Simulation summary

r2SCAN run on Pt segregated at the Σ5 (310)[001] symmetric tilt grain boundary in bcc Mo, most stable interstitial site that displaces no host atom, one solute atom per 0.78 nm² (remark: this method missed its lab check) finished: segregation energy from a substitutional site in bulk Mo (negative if bound) = 0.83 eV